Co(CO)₃(NO) adsorbate on a hydroxylated monoclinic ZrO₂(1̄11) surface with a bridging OH coverage of 4.5 per nm², 0.75 intact molecules per nm² by ωB97M-V//r2SCAN+rVV10 (remark: not checked against measurements) => adsorption energy (negative if bound) -0.65 eV
Ba⁺ + I⁻ ion-pair channel in gas-phase electron–BaI collisions by CCSD(T)//ωB97X-D3(BJ) (remark: not checked against measurements; the neutral has a lower form) => thermochemical threshold energy at 0 K 5.34 eV
OH-terminated amorphous SiO₂ (4.1 OH nm⁻²), etch step (*O)2SiF2 + CF2(g) → (*O)SiF2-CF2-*O (CF2 inserting into the Si-O back bond; once the site has reacted with 1 HF), cleaving the 1.61 Å bond of one Si at the site, initially bound to F (1.57, 1.58 Å) and O (1.59, 1.61 Å), 1.45 nm² slab cell by RPBE//r2SCAN+rVV10 (remark: r2SCAN+rVV10 missed its lab check on barriers; one patch of a glass that a learned potential made; one site of one small amorphous model; the surface is metastable, as it has a lower form) => activation barrier (from the adsorbed state) 0.79 eV, transition-state energy (relative to the separated reactants) 0.71 eV, reverse barrier 1.24 eV
Cl adatom on clean GaN(101̄0), 1.01 adsorbates per nm² by HSE06-D3//r2SCAN+rVV10 (remark: not checked against measurements) => adsorption energy (negative if bound) -2.87 eV, adsorption energy (against half a free Cl2 molecule) -1.55 eV
a parallel bilayer of MoSe2 on WSe2 in AbA BcB stacking, sites lettered from the bottom, anions in capitals, strained to a common lattice, doped by two symmetric gates, carriers at 300 K, atoms held fixed by LDA (remark: not checked against measurements) => share of the carriers on layer 1 from the bottom with 3×10¹³ holes per cm² 0.51, share of the carriers on layer 2 from the bottom with 3×10¹³ holes per cm² 0.49, share of the carriers on layer 1 from the bottom with 1×10¹³ holes per cm² 0.51, share of the carriers on layer 2 from the bottom with 1×10¹³ holes per cm² 0.49, share of the carriers on layer 1 from the bottom with 0.3×10¹³ holes per cm² 0.51, share of the carriers on layer 2 from the bottom with 0.3×10¹³ holes per cm² 0.49
bare TiN(100) surface, reaction Ru(PhEt)(Et-chd) → Ru(PhEt)* + Et-chd* (Ru(PhEt)(Et-chd) = (1-ethyl-1,4-cyclohexadiene)(ethylbenzene)ruthenium) at a full inhibitor layer of bis(dimethylamino)dimethylsilane (bound by SiMe2(NMe2)2 → SiC4H12N* + C2H6N*; 1.1 per nm²), 1.78 nm² periodic slab model by rev-vdW-DF2//r2SCAN+rVV10 (remark: not checked against measurements; a spectator ligand has slipped on or left its metal) => reaction energy (from the separated reactants to the adsorbed products) -0.28 eV
InGaZnO₄ quenched into the amorphous state at 270 K ps⁻¹, 11 non-hydroxyl O atoms (those within 4 Å of the defect) at interstitial H (charge -1; as a hydroxyl; nearest metals Zn at 2.4 Å, Ga at 2.4 Å, Ga at 2.5 Å, In at 2.7 Å and Zn at 2.7 Å) by r²SCAN (remark: not checked against measurements; a learned potential made the glass; the structure isn't a minimum in HSE06; it may ionize in a larger cell; metals trap two of the electrons, and in HSE06 such forms are almost never as stable as charge +1; without the cell's charged background, about 0.2 eV higher per unit of positive charge) => mean initial-state O 1s binding-energy shift (relative to the same atoms without the defect) -0.02 eV
tetragonal (P42/nmc) Hf0.5Zr0.5O2 with La on 6.25% of the cation sites and Ta on 6.25% of the cation sites, clamped to the polar phase's (001) plane at 0% biaxial strain, in its own lowest orientation, one quasi-random Hf14Zr14La2Ta2O64 cell by LDA (remark: not checked against measurements) => shortest edge of the pseudocubic cell 5.035 Å, middle edge of the pseudocubic cell 5.052 Å, longest edge of the pseudocubic cell 5.216 Å
amorphous 5:1:6 indium-gallium-zinc oxide, Zn atom (bonded to 4 O; 2.59 Å from the defect) at interstitial H (charge -1; as a hydroxyl; nearest metals Zn at 2.1 Å, In at 2.4 Å, Zn at 2.5 Å, Zn at 2.6 Å and Zn at 2.9 Å) by HSE06 on r2SCAN geometries (remark: such values missed their lab check; a learned potential made the glass; the structure isn't a minimum in HSE06; it may ionize in a larger cell; metals trap two of the electrons, and in HSE06 such forms are almost never as stable as charge +1; includes a lasting rearrangement of the glass) => quadrupole coupling C_Q of ⁶⁷Zn -25.7 MHz
elementary step CH₃C(CH)CHC(CH)CH₃* + O* → CH₃C(C)CHC(CH)CH₃* + OH* on Ru(101̄5) by harmonic transition-state theory on RPBE//rev-vdW-DF2 => log10 of the forward rate constant in s⁻¹ (200 °C, per site at unit coverages) 2.6, log10 of the forward rate constant in s⁻¹ (300 °C, per site at unit coverages) 4.4, log10 of the forward rate constant in s⁻¹ (400 °C, per site at unit coverages) 5.7, log10 of the backward rate constant in s⁻¹ (300 °C, per site at unit coverages) 3.7
wurtzite-structure AlN with 8.33% of its cation sites occupied by Sc, (0001)-oriented film at -2% biaxial strain, single Al₄₄Sc₄N₄₈ special quasirandom structure, lowest unconstrained polarization-switching path found for 48 formula units by LDA (remark: not checked against measurements) => switching barrier 89.9 meV per formula unit
gaseous ReMe3, name: trimethylrhenium by B2GP-PLYP-D3(BJ)//ωB97X-D3(BJ) (remark: the singlet is spin-contaminated, so the true gap is probably about twice this) => electronic energy of the singlet relative to the triplet 0.40 eV
HfSiO4 in I41/amd, vacancy of O next to interstitial H, charge +1, Cs symmetry, local vibrational mode: the highest of 2, mainly a stretch of Si-H by r²SCAN (remark: the H fills the vacancy; rough, as the stretch pulls hard on its neighbours) => harmonic wavenumber 2044 cm-1, harmonic wavenumber (D in place of the defect's H) 1463 cm-1
Si-Si bond oxidation by Br₂ in water (silicon cluster model Si(OH)₃-SiH₃), one-step oxidation, [etchant] = 1 M, 3 extra explicit H2O by LC-ωPBE-D3(BJ)/SMD//B3LYP-D4 (remark: this method missed its lab check; a structure keeps a stray imaginary mode) => Gibbs energy of the reactant complex relative to the separated reactants (25 °C) 24.7 kJ/mol
gas-phase reaction GeCl4(NCMe) → GeCl4 + MeCN, NCMe: acetonitrile by r2SCAN-D4//PBE0-D3(BJ) (remark: not checked against measurements; a ligand is only loosely held) => bond dissociation enthalpy at 298 K 7.1 kJ/mol
aqueous Si-Si cleavage reaction between HCl and the Si(SiH₃)F₂-SiH₃ cluster model of silicon, associative route in 1 M pre-associated etchant with 3 extra explicit solvent waters by ωB97M-V/SMD//B3LYP-D4 (remark: this method missed its lab check) => Gibbs energy of the reactant complex relative to the separated reactants (25 °C) 11.8 kJ/mol, Gibbs energy of the intermediate relative to the separated reactants (adduct, 25 °C) 21.7 kJ/mol, Gibbs energy of the second transition state relative to the separated reactants (Si-Si breaks and 2 H transfers, 25 °C) 112.8 kJ/mol, Gibbs energy of the product complex relative to the separated reactants (25 °C) -75.6 kJ/mol